1. F on O's site in amorphous In-Ga-Zn oxide (In:Ga:Zn = 4:2:3), charge -1, as a fluoride ion, with two electrons trapped near it, with F bonded to In at 2.10 Å, Ga at 2.33 Å, Zn at 2.44 Å: r2SCAN (remark: a learned potential made the glass; in a larger cell the conduction band may take its electrons) highest harmonic wavenumber of the defect's atoms, with the host held 374 cm-1, Bader charge of that F -0.82 e
2. dissociation of adsorbed CH3CCH into CH3CC* and H* on Si-terminated Mo5Si3(110): RPBE//rev-vdW-DF2 (remark: not checked against measurements) reaction energy (each species adsorbed separately) 0.40 eV
3. In-Ga-Zn oxide (amorphous, 3:1:2 metal atomic ratio), O atom (bonded to 2 In, 1 Ga and 1 Zn; 3.63 Å from the defect) at interstitial H (charge -1; as a hydroxyl; nearest metals Ga at 2.4 Å, In at 2.6 Å, Zn at 2.7 Å, In at 2.7 Å and In at 2.9 Å): HSE06 on r²SCAN geometries (remark: such values missed their lab check; a learned potential made the glass; metals trap two of the electrons, and in HSE06 such forms are almost never as stable as charge +1; includes a lasting rearrangement of the glass) quadrupole coupling C_Q of ¹⁷O -2.22 MHz
4. gaseous PtF2, name: platinum difluoride: ωB97M-V//ωB97X-D3(BJ) ground-state spin multiplicity 3
5. aqueous cleavage of the Ge-Ge bond of Ge(GeH3)(OH)2-GeH3 (a cluster model of germanium) by HF with H3O⁺, 3 additional explicit water molecules, 1 M preassociated etchant, associative pathway: B3LYP-D4/C-PCM (remark: this method missed its lab check; ωB97M-V's barriers for Ge and SiGe are far above those from measured etch rates) Gibbs energy rise at 25 °C (between the two points that set ωB97M-V's barrier) 152.2 kJ/mol
6. RuSi [Pm-3m], in tension along [100], other stresses relaxed: r2SCAN (remark: past the first instability in r2SCAN) lowest phonon frequency (over a small supercell's wavevectors without the translations, negative if imaginary, at 8.8% tensile strain) -1.00 THz, lowest phonon frequency (over a small supercell's wavevectors without the translations, negative if imaginary, at 10% tensile strain) -2.49 THz
7. hydroxylated m-HfO2(001) [7.6 bridging OH nm⁻², 3.8 OH nm⁻² → F], reaction OH(surface) + HF(g) → F(surface) + H2O(g), 1.05 nm² slab cell: RPBE//r²SCAN+rVV10 (remark: not checked against measurements) mean reaction energy (from zero up to this coverage) -0.55 eV, mean reaction energy (from 1.9 per nm² up to this coverage) -0.54 eV
8. freestanding (001)-oriented ZrO2 thin film 3 cation layers thick, cut from the ferroelectric orthorhombic Pca2_1 phase, c as the polar axis, unpassivated, surface polarity assigned as cleaved: r²SCAN+rVV10 (remark: not checked against measurements; the film left that phase as it relaxed, and what it became depends on the search) effective coordination number in cation layer 1 (counted from the polarization's positive face) 4.7, effective coordination number in cation layer 2 (counted from the polarization's positive face) 5.5, effective coordination number in cation layer 3 (counted from the polarization's positive face) 4.7
9. elementary step *SiO → *O + *Si on the Al/Co-terminated (110) surface of CoAl: harmonic transition-state theory on rev-vdW-DF2 (remark: this method missed its lab check on barriers) log10 of the forward rate constant in s⁻¹ (200 °C) 8.7, log10 of the forward rate constant in s⁻¹ (300 °C) 9.4, log10 of the forward rate constant in s⁻¹ (400 °C) 9.9, log10 of the backward rate constant in s⁻¹ (300 °C, per site at unit coverages) 9.3, log10 of the reaction probability per collision from the gas (300 °C) 0.0
10. unsupported 10-cation-layer slab model of the rutile (P42/mnm) TiO2 (101) surface, adsorbate-free: r²SCAN+rVV10 (remark: not checked against measurements; these methods wrongly put other TiO2 phases below rutile) energy relative to the bulk rutile (P42/mnm) phase 229.9 meV per cation
11. non-crystalline InGaZnO4 formed by cooling at 270 kelvin per picosecond, Zn atom (bonded to 4 O at 1.94 to 2.14 Å), quenched structure 3, no defects: LAK on r²SCAN geometries (remark: such values missed their lab check; a learned potential made the glass) quadrupole coupling C_Q of ⁶⁷Zn 16.7 MHz
12. Hf(OMe)4 adsorbed on TiN(111), with a full layer of NH in the places of the next N, coverage 1.08 per nm², intact: rev-vdW-DF2 (remark: not checked against measurements; an idealized termination; counts from the monomer, though the vapour can be largely dimers) adsorption energy (negative if bound) -0.83 eV
13. bare Mo(110) surface, reaction MoOCl4 → MoOCl3* + Cl* at a full inhibitor layer of ethanol (bound by EtOH → C2H5O* + ½ H2; 5.9 per nm²), supercell area 1.54 nm², p_gas = 10 Pa: transition-state theory on optB88-vdW//r²SCAN+rVV10 (remark: not checked against measurements; a product has no bond to the surface, and might desorb; an upper limit; the adsorbed precursor is ionized, so this holds only at about one per cell; the inhibitors move aside, over an unknown barrier; with estimated vibrations) log10 of the net rate per site in s⁻¹, ignoring competing reactions (250 °C) 4.2, log10 of the net rate per site in s⁻¹, ignoring competing reactions (400 °C) 4.1, log10 of the net rate per site in s⁻¹, ignoring competing reactions (550 °C) 3.5
14. Mo(110)/a-SiO2/Mo(110) stack with 1.8 extra O atoms per nm², O atom (bonded to 2 Si at 1.64 to 1.70 Å with an angle of 102°; 3.6 Å from the defect's centre; 3.2 Å into the amorphous SiO2 from the electrode's outer plane) at Cl on O's site (2.0 Å into the amorphous SiO2 from the electrode's outer plane) in a stack: LAK ΔSCF on r²SCAN geometries (remark: atoms' shifts narrowly missed their lab check; one small model of the interface; the stack has a lower, rebuilt form; includes a wider rearrangement of the stack; atoms move off their sites; the shift's zero is unsure by a few tenths of an eV) core-level O 1s binding-energy shift (relative to the mean line 3 to 5.5 Å from the metal in the amorphous SiO2 without the defect) -1.55 eV
15. gas-phase reaction ZnMe2 + H2O → ZnMe(OH) + CH4: r²SCAN-D4//PBE0-D3(BJ) (remark: not checked against measurements; the barrier from the reactants' complex may be much higher) activation enthalpy at 298 K (one step, from separated reactants) 63.0 kJ/mol
16. RuAl [Pm-3m, #221], substitutional Ga on the Ru sublattice at an anti-phase boundary on (110), fault vector 1/2[1-11], slid laterally off the ideal configuration: r2SCAN Bader charge of Ga (on the site nearest the fault plane) -0.36 e, distance from Ga to its nearest atom (on the site nearest the fault plane) 2.639 Å, distance from Ga to its nearest atom (far from the fault) 2.711 Å, relaxation volume (far from the fault) 2.6 Å³
17. Ti [P6_3/mmc, #194], Ge solute atom at an Ti lattice site near the I2 SF on (0001): r2SCAN (remark: this method probably overstates the magnetism) distance from Ge to its nearest atom (on the site nearest the fault plane) 2.843 Å, distance from Ge to its nearest atom (far from the fault) 2.823 Å, relaxation volume (far from the fault) -5.0 Å³
18. Ta [Im-3m, #229], Nb substitutional: r2SCAN (remark: the same calculation in PBEsol missed its lab check) relaxation volume 0.0 Å³, slope of the formation energy with tensile biaxial strain in the (110) plane 0 meV/%, slope of the formation energy with tensile strain under uniaxial stress along [100] 0 meV/%
19. H3PO4-assisted hydrolysis of the Si–O bond in the SiO2 cluster model Si(OH)F2-OSiH3 in aqueous solution, microsolvated by 3 extra waters, 1 mol/L etchant, associative route: ωB97M-V/SMD//B3LYP-D4 (remark: this method missed its lab check) Gibbs energy of the fourth transition state relative to the separated reactants (Si-O breaks, 25 °C) 59.5 kJ/mol, Gibbs energy of the product complex relative to the separated reactants (25 °C) 39.8 kJ/mol
20. one additional H atom incorporated in an amorphous W2N matrix, in one cell, at the highest saddle of the easiest endless path, with nearby atoms W 1.77, W 1.90, W 1.91, W 2.24 Å away: r2SCAN (remark: a learned potential made the glass) Bader charge of H -0.51 e, rough partial volume of H 2.5 Å³, largest displacement of a host atom (one of W) 0.18 Å
21. adlayer of Cp on Ni-terminated δ-Ni2Si(100) (axes b < a < c), slab cell with a surface area of 1.57 nm²: optB88-vdW//rev-vdW-DF2 (remark: not checked against measurements) mean formation energy per adsorbate (4.5 per nm², against CH4(g) and H2(g)) 5.47 eV
22. bare Ru(0001) versus methylated amorphous SiO2 (a model of SiOCH), with 2.8 Si-CH3 and 1.4 OH per nm², initial uptake of RuO4 after the inhibitor butylamine (100 Pa; a full layer wherever it stays), precursor gas at 10 Pa: transition-state theory on r²SCAN+rVV10 (no better than guessing on published processes) (remark: this method missed its lab check on sticking probabilities; first steps on ideal surfaces, not a film's selectivity; one patch of a glass that a learned potential made; the slab may have a lower form; this approach missed its lab check on selectivity; uptake on Ru(0001) may be too high; uptake on SiOCH may be too low) log10 of the uptake rate on Ru(0001) over that on SiOCH (150 °C) 13.2, log10 of the uptake rate on Ru(0001) over that on SiOCH (250 °C) 11.5, log10 of the uptake rate on Ru(0001) over that on SiOCH (350 °C) 10.2
23. supported Cu_3 cluster on bare c-TaN(100) with a distorted substrate, most stable configuration found, no reaction with the surface: r²SCAN+rVV10 (remark: this method missed its lab check; the slab's magnetism may be an artefact; a soft, vacancy-free slab, unlike the real crystal) binding energy per atom against isolated adatoms (positive if bound) 0.63 eV, energy to detach one atom as an isolated adatom 0.91 eV, energy per atom relative to the bulk metal 1.11 eV, binding energy per atom against free atoms (positive if bound) 3.02 eV
24. CH4* → CH3* + H* step on the Si-terminated IrSi(011) slab (axes b < a < c): r²SCAN+rVV10//rev-vdW-DF2 (remark: the same calculation in rev-vdW-DF2 missed its lab check) activation barrier from the adsorbed reactant 0.95 eV, energy of the transition state relative to the gas-phase reactant 0.76 eV
25. diamond cubic Si, S substitutional next to the Ni interstitial, total spin moment of 0 μB in the +2 charge state and 1 μB in the +1 charge state: r²SCAN + one-dimensional multiphonon theory with HSE06 coupling (remark: other routes probably dominate; such values missed their lab check badly, and real capture can be far faster) direct multiphonon capture cross-section at 300 K (hole capture at charge +1) 1.2e-16 cm²
26. near-interfacial V_In defect with one H atom added, a-HfO2 on a-In2O3, z = 3.0 Å into amorphous In2O3, with z = 0 at interface 1: r2SCAN (remark: one site in one model; the glass itself may hold the carrier; includes a wider rearrangement of the stack; a broken-symmetry spin state; its depth differs with its charge; the same calculation in HSE06 missed its lab check) transition level above valence band of amorphous In2O3 (+3/0) 0.15 eV
27. aqueous [TiO(C2H5NO2)(H2O)4]²⁺, octahedral, singlet, ligand bound by 1 carboxyl O, protonated at amine N; ligand, in any protonation state: glycinate: ωB97M-V/SMD//B3LYP-D4 with 12 explicit outer waters total intrinsic atomic orbital charge on the outer waters 0.62 e
28. CdI2-type HfS2, Si interstitial: r²SCAN+rVV10 with HSE06 band edges (remark: a lower state may be missing; a further charge may be stable) lowest stable charge 1 e
29. 3C-SiC, Mn-on-Si substitution: HSE06 (remark: less sure for a partly filled d or f shell; a charge may not be stable; this method missed its lab check) transition level above valence band (-1/-2) 2.14 eV, transition level below conduction band (-1/-2) 0.09 eV
30. diamond (C), Ni substitutional, defect charge -1, spin moment 3 μB, concentration 1·10²⁰ cm⁻³, RTA solution at T = 300 K, neglecting scattering by free electrons and holes: r²SCAN + T-matrix and Boltzmann transport (remark: this method missed its lab check on dopants that give free carriers; leaves out scattering by the defect's spin or reorientation) phonon frequency (below which 50% of the heat is carried) 6.3 THz, phonon mean free path (below which 50% of the heat is carried) 290 nm
31. gas-phase reaction TaCl4(OiPr) → TaHCl4 + Me2CO: ωB97M(2)//PBE0-D3(BJ) (remark: not checked against measurements; the saddle lies below the separated products; a structure keeps a stray imaginary mode) activation enthalpy at 298 K (one step) 163.4 kJ/mol
32. amorphous Ta2O5 with 4.7 OH per 100 Å² of surface, reaction Ru(chd)(CO)3 → Ru(chd)(CO)2* + CO (Ru(chd)(CO)3 = tricarbonyl(1,3-cyclohexadiene)ruthenium), supercell area 1.27 nm², p_gas = 10 Pa: transition-state theory on r²SCAN+rVV10 (remark: this method missed its lab check on sticking probabilities; a lower path may exist; one patch of a glass that a learned potential made; the slab has a lower form) Arrhenius activation energy of the reaction from the adsorbed state (250 °C) 1.59 eV, log10 of the prefactor of the reaction from the adsorbed state in s⁻¹ (250 °C) 13.0, log10 of the rate constant of the reaction from the adsorbed state in s⁻¹ (250 °C) -2.3, log10 of the reverse rate constant in s⁻¹ (250 °C) 9.7, log10 of the reaction probability per collision (250 °C) -11.0